DFT results

NaFeP (P4/nmm) | HSEsol | density of states within about 0.2 eV of the Fermi level: 0.233 states/eV per atom
CaMg<sub>4</sub>La<sub>5</sub> (P4/mmm) | PBEsol | density of states within about 0.2 eV of the Fermi level: 1.080 states/eV per atom | shear modulus (Hill average): 19.13 GPa | Young's modulus (Hill average): 47.87 GPa | elastic constant C11: 46.20 GPa | elastic constant C12: 26.32 GPa | elastic constant C13: 26.88 GPa
Sr2NiCu, (10-10) film, about 7 Å thick (on the ordered crystal's own axes), with Ag for the outermost Cu | HSE06 (remark: doubtful) | density of states within about 0.2 eV of the Fermi level: 0.607 states/eV per atom
RuNi<sub>4</sub> (Immm), (0 0 1) facet, 18.6 Å thick film | r2SCAN-L | density of states within about 0.2 eV of the Fermi level: 1.459 states/eV per atom